Computed values

When cyclo[CH(O)CH2CH2CHCHCH] adsorbed on Ru(10-15) is calculated with optB88-vdW//rev-vdW-DF2 (remark: the same calculation in rev-vdW-DF2 missed its lab check), the formation energy referenced to gas-phase H₂O, CH₄ and H₂ is 4.00 eV.

When O interstitial defect in amorphous InGaZnO₄ (at a site where it rests at charge 0 as a peroxide ion, with O bonded to Ga at 1.91 Å, In at 2.63 Å, and O bonded to In at 2.17 Å, In at 2.24 Å, Fermi level at the conduction band minimum, against ½O2) is calculated with DFT-HSE06 (remark: a learned potential made the glass; not checked against measurements, and a related check on crystals missed; a single hole may be bound too weakly; one site in one model; includes a lasting rearrangement of the glass; a lower form of another sort isn't counted), the formation energy in charge state -1 is 0.29 eV.